Calculated properties

We ran HSE06 on vanadium substituting for Si in silicon carbodiimide nitride (space group Aea2) (remark: this method missed its lab check on levels) and found that its emission FWHM at 300 K for electron capture in charge state 0 is 0.78 eV.
When Hf substituting for Al (Hf_Al) in ordered AlSb0.5As0.5 (space group P-4m2) (ordered alloy) is calculated with DD-RSH-CAM (remark: this method missed its lab check on levels), the emission FWHM at 300 K for hole capture in charge state 0 is 0.22 eV.
When B substituting for In (B_In) in ordered In0.125Al0.875N (space group Cm) (ordered alloy) is calculated with DD-RSH-CAM, the emission FWHM at 300 K for electron capture in charge state +1 is 0.74 eV.
We ran DD-RSH-CAM on interstitial Ni in 4H-SiC (space group P63mc) (remark: a lower state may be missing; this method missed its lab check on levels) and found that its emission FWHM at 300 K for hole capture in charge state 0 is 0.48 eV.
When Pb on Ga's site in Ga3AlP4 (space group P-43m) (an ordered alloy) is calculated with HSE06 (remark: this method missed its lab check on levels), the emission FWHM at 300 K for hole capture in charge state 0 is 0.28 eV.
When a Cr interstitial (Cr_i) in YAG (yttrium aluminium garnet) is calculated with HSE06 (remark: a lower state may be missing; this method missed its lab check on levels), the emission FWHM at 300 K for hole capture in charge state +2 is 0.85 eV.
We ran DD-RSH-CAM on a K interstitial (K_i) in α-aluminium trifluoride (remark: a lower state may be missing; this method missed its lab check on levels) and found that its emission FWHM at 300 K for hole capture in charge state 0 is 1.19 eV.
When Nb substituting for Zn (Nb_Zn) in ordered Mg0.5Zn0.5Se (space group P-4m2) (ordered alloy) is calculated with DD-RSH-CAM, the emission FWHM at 300 K for electron capture in charge state +2 is 0.36 eV.
We ran HSE06 on Bi substituting for In (Bi_In) in ordered In0.5Al0.5P (space group P-4m2) and found that its emission FWHM at 300 K for electron capture in charge state +1 is 0.27 eV.
When W on Zn's site in MgZn7Se8 (space group F-43m) (an ordered alloy, on the 4b site with 4 Se neighbours at a mean 2.47 Å) is calculated with DD-RSH-CAM, the emission FWHM at 300 K for electron capture in charge state +2 is 0.35 eV.
When Pt substituting for Pb (Pt_Pb) in macedonite (lead(II) titanate) is calculated with HSE06, the emission FWHM at 300 K for electron capture in charge state +1 is 0.66 eV.
We ran DD-RSH-CAM on Pd substituting for Ga (Pd_Ga) in CuAu-I Ga0.5Al0.5As (ordered alloy) and found that its emission FWHM at 300 K for electron capture in charge state 0 is 0.20 eV.
When Ca on Al's site in MgAl2O4 spinel (space group Fd-3m) is calculated with HSE06 (remark: a lower state may be missing; not checked against measurements), the emission FWHM at 300 K for electron capture in charge state 0 is 0.72 eV.
When Na substituting for Dy (Na_Dy) in C-type dysprosium sesquioxide (8a site, CN = 6 (O), d_avg = 2.28 Å) is calculated with DD-RSH-CAM, the emission FWHM at 300 K for electron capture in charge state -1 is 0.69 eV.
When vanadium substituting for B in cubic boron monoarsenide (space group F-43m) is calculated with HSE06 (remark: this method missed its lab check on levels), the emission FWHM at 300 K for hole capture in charge state -1 is 0.19 eV.
When vanadium (V, which isn't a vacancy) on Ga's site in alpha-Ga2O3 (space group R-3c) is calculated with DD-RSH-CAM (remark: this method missed its lab check on levels), the emission FWHM at 300 K for hole capture in charge state 0 is 0.75 eV.
We ran HSE06 on Sb on Zn's site in Zn4SeS3 (space group P-43m) (an ordered alloy) and found that its emission FWHM at 300 K for hole capture in charge state 0 is 0.41 eV.
We ran DD-RSH-CAM on Pd substituting for Cd (Pd_Cd) in ordered Mg0.75Cd0.25Te (space group P-43m) (ordered alloy) and found that its emission FWHM at 300 K for electron capture in charge state 0 is 0.29 eV.
When Co substituting for Hf (Co_Hf) in ordered Hf0.5Zr0.5O2 (space group Cmmm) is calculated with DD-RSH-CAM (remark: this method missed its lab check on levels), the emission FWHM at 300 K for electron capture in charge state -1 is 0.76 eV.
When Ce substituting for Al (Ce_Al) in ordered Sc0.125Al0.875N (space group Cm) (atomically ordered alloy, substitution at the 2a Wyckoff site, 4 neighbouring N atoms, average site–N distance 1.91 Å) is calculated with HSE06 (remark: not checked against measurements), the emission FWHM at 300 K for electron capture in charge state +1 is 0.59 eV.
We ran HSE06 on Ir on Mo's site in 2H-MoTe2 (space group P63/mmc) and found that its emission FWHM at 300 K for hole capture in charge state -1 is 0.24 eV.
We ran DD-RSH-CAM on Rh on Mo's site in 2H-MoSe2 (space group P63/mmc) and found that its emission FWHM at 300 K for hole capture in charge state -1 is 0.19 eV.
When Fe substituting for Zn (Fe_Zn) in ordered Mg0.5Zn0.5O (space group Pmc21) (ordered alloy) is calculated with HSE06 (remark: this method missed its lab check on levels), the emission FWHM at 300 K for hole capture in charge state 0 is 0.69 eV.
When Pt substituting for Ga (Pt_Ga) in ordered Ga0.25Al0.75P (space group P-43m) (ordered alloy) is calculated with HSE06, the emission FWHM at 300 K for hole capture in charge state -1 is 0.29 eV.